DFT results

Ca₃Cu₂Ge₄ (No. 12) was studied in r²SCAN, where its imaginary part of the interband dielectric function at 0.5 eV equals 13, its imaginary part of the interband dielectric function at 0.75 eV equals 21, its imaginary part of the interband dielectric function at 1 eV equals 14, its imaginary part of the interband dielectric function at 1.25 eV equals 11, its imaginary part of the interband dielectric function at 1.5 eV equals 10 and its imaginary part of the interband dielectric function at 2 eV equals 11.